AuCuSn8 (C222), -2% uniaxial strain along [100]; optB88-vdW (remark: doubtful); N(E) within ~0.2 eV of E_F: 0.488 states/eV per atom